{"compound": "low-density a-InGaZnO₄ model with ρ = 4.75 g·cm⁻³", "system": "O atom (bonded to 2 In and 1 Ga; 2.96 Å from the defect) at an O vacancy (charge +2; the missing O was bonded to 2 In and 1 Zn; nearest metals In at 2.5 Å, Zn at 2.6 Å, In at 2.7 Å, Ga at 3.3 Å and Ga at 3.6 Å)", "method": "HSE06 on r2SCAN geometries", "remark": "such values missed their lab check; a learned potential made the glass; the structure isn't a minimum in HSE06; includes a lasting rearrangement of the glass", "C_Q (e²qQ/h) of ¹⁷O [MHz]": 5.30}
{"compound": "otherwise clean Si(001)-2×1", "system": "band of the Si-Si stretch of Si bonded to two Si (mixed with the motion of the slab's own bonds; one mode per cell) at the reacting site after the step SiH2* → Si* + H2(g) (bridging the two atoms of one dimer (Si and Si)), 2.4 nm² cell", "method": "rev-vdW-DF2", "remark": "the product may have lower forms", "harmonic frequency ω [cm-1]": 467}
{"compound": "C₂H₂ on Ru(101̄5)", "method": "detailed balance with unit sticking on rev-vdW-DF2", "remark": "this method missed its lab check on binding energies", "log10 of the rate constant for desorption in s⁻¹ at 200 °C": -18.7, "log10 of the rate constant for desorption in s⁻¹ at 300 °C": -12.5, "log10 of the rate constant for desorption in s⁻¹ at 400 °C": -8.2}
{"compound": "single gas-phase pair of neutral Cl and Bi atoms", "system": "lowest electronic state found, head-on collision, vs. center-of-mass energy", "method": "scalar-relativistic PBE0", "remark": "not checked against measurements; lacks spin-orbit coupling, which matters here", "r_min(E = 1 eV) [Å]": 1.896, "r_min(E = 3 eV) [Å]": 1.821, "r_min(E = 10 eV) [Å]": 1.658, "r_min(E = 30 eV) [Å]": 1.437, "r_min(E = 100 eV) [Å]": 1.143}
{"compound": "interstitial Sb in a-SiN:H with 20 at.% H", "system": "net charge 0, mean of per-cell minimum-energy sites", "method": "r2SCAN+rVV10 on r2SCAN geometries", "remark": "not checked against measurements; the glass is a bond-switching model", "solution energy with respect to elemental bulk Sb [eV]": 1.62, "solution energy referenced to the isolated Sb atom [eV]": -1.17}
{"compound": "polar orthorhombic (Pca21) ZrO₂ with Ce on 6.25% of the cation sites", "system": "Zr₃₀Ce₂O₆₄ SQS supercell, one configuration, matched to the polar phase's (001) plane at -2% biaxial strain, own lowest-energy orientation", "method": "DFT-LDA", "remark": "not checked against measurements", "energy relative to the polar orthorhombic Pca2_1 film [meV per formula unit]": -24.6}
{"compound": "Cl(ads) layer on Ni/Si-terminated NiSi(010) (unit cell with b < a < c)", "system": "slab cell with a surface area of 1.16 nm²", "method": "harmonic free energies on rev-vdW-DF2", "remark": "not checked against measurements; rough, and ignores reactions", "equilibrium θ under Cl₂ (10 Pa, 200 °C) [per nm²]": 10.4, "equilibrium θ under Cl₂ (10 Pa, 300 °C) [per nm²]": 10.4, "equilibrium θ under Cl₂ (10 Pa, 400 °C) [per nm²]": 8.7}
{"compound": "CH₄ adsorbate on a bare β-Ga₂O₃(010) slab", "system": "molecularly adsorbed at 0.73 per nm²", "method": "r2SCAN+rVV10", "remark": "the surface is metastable, as it has a lower form", "shortest C-Ga bond length between adsorbate and surface [Å]": 2.59, "largest C-H bond length change upon adsorption [Å]": 0.015}
{"compound": "gas-phase reaction of Co(CO)₃ with H₂O giving the oxidative-addition product CoH(OH)(CO)₃", "method": "transition-state theory with Eckart tunneling on PW6B95-D3(BJ)//ωB97X-D3(BJ)", "remark": "the same calculation in ωB97M-V missed its lab check on rates; may be far slower at low pressure", "log10 rate constant (cm3 molecule-1 s-1, 100 °C, high-P limit)": -27.6, "log10 rate constant (cm3 molecule-1 s-1, 200 °C, high-P limit)": -24.4, "log10 rate constant (cm3 molecule-1 s-1, 300 °C, high-P limit)": -22.2, "log10 rate constant (cm3 molecule-1 s-1, 400 °C, high-P limit)": -20.7}
{"compound": "α-AlF3(01-12) with one added AlF3 unit", "system": "reaction AlI* + 2 F* → AlF2I(g) at the added Al atom (originally bonded to 5 F), 1.92 nm² cell", "method": "ωB97M-V//r2SCAN+rVV10", "remark": "not checked against measurements", "desorption energy of the volatile etch product [eV]": 3.18}
{"compound": "H abstraction from adsorbed cyclo[C(CHCH₃)CHCHCHCH] giving adsorbed cyclo[C(CHCH₂)CHCHCHCH] and adsorbed H on Ru/Si-terminated CsCl-type RuSi(110)", "method": "RPBE//rev-vdW-DF2", "remark": "not checked against measurements", "Δ_rE for separately adsorbed species [eV]": 0.44}
{"compound": "reaction Al(C2H5)(hfac)* → Al(hfac)* + C2H5* on Al-terminated θ-CuAl2(001)", "system": "hfac: hexafluoroacetylacetonate", "method": "rev-vdW-DF2", "remark": "this method missed its lab check", "activation barrier relative to the adsorbed reactant [eV]": 1.15}
{"compound": "layered Ruddlesden-Popper perovskite Ca₂ZrO₄", "system": "(001)-oriented film, +2% in-plane biaxial strain, Pbca phase, ideal RP cell axes, a ≤ b", "method": "DFT-LDA", "remark": "the same calculation in r2SCAN+rVV10 missed its lab check; r2SCAN+rVV10 missed a lab check of how strain shifts anatase's soft mode", "soft-mode frequency along the a axis [cm-1]": 86, "soft-mode frequency ω_s in the b direction [cm-1]": 86, "c-axis soft-mode frequency [cm-1]": 191, "relative contribution of the soft mode to the lattice dielectric constant along a": 0.11, "soft-mode fraction of the ionic dielectric constant along b": 0.11, "Δε_soft/ε_ion along c": 0.22}
{"compound": "amorphous indium-gallium oxide (1:1 In:Ga)", "system": "In atom (bonded to 6 O; 3.88 Å from the defect) at an O vacancy holding two H (charge 0; as two H on metals; the missing O was bonded to 1 In and 2 Ga; nearest metals Ga at 1.8 Å, In at 2.1 Å, Ga at 2.9 Å, Ga at 3.0 Å and Ga at 3.3 Å)", "method": "DFT (r2SCAN)", "remark": "such values missed their lab check, which had only other elements; a learned potential made the glass; includes a lasting rearrangement of the glass", "¹¹⁵In quadrupole coupling C_Q (eQV_zz/h) [MHz]": -240, "quadrupolar asymmetry": 0.29}
{"compound": "clean Co(0001)", "system": "bis(ethylcyclopentadienyl)ruthenium adsorbed on a full inhibitor layer of acetic acid (bound by AcOH → C2H3O2* + ½ H2; 6.8 per nm²), 1.47 nm² supercell, gas pressure 10 Pa", "method": "transition-state theory on optB88-vdW//r2SCAN+rVV10", "remark": "not checked against measurements; with estimated vibrations", "common logarithm of the fraction of sites occupied by the intact molecule at equilibrium at 250 °C, disregarding reactions": -7.5}
{"compound": "(0001) face of beta-Si₃N₄ carrying 6.0 NH₂ and 6.0 NH groups per square nanometer", "system": "etch step (*N)2(*NH)Sn(NH2) + HF(g) + H2O(g) → (*N)2(*NH)SnF + H2O(g) + NH3(g) (HF replacing NH2, with H2O as the proton's relay; Sn in place of the reacting Si atom), A_cell = 1.50 nm²", "method": "r2SCAN+rVV10", "remark": "not checked against measurements", "pre-reaction coadsorption energy of the two molecules (negative values indicate binding) [eV]": -1.43, "net energy change from isolated reactants to isolated products [eV]": -0.67, "relative energy of the adsorbed product state (separated reactants = 0) [eV]": -1.62, "ΔE_des for removal of both gas-phase products [eV]": 0.95}